Q: What does CCSD(T) on pairs of molecules (with Hartree-Fock, MP2 and D4 for the rest) give for PHClF in P-1, No. 2?
A: The lattice energy by CCSD(T) is 29.7 kJ/mol.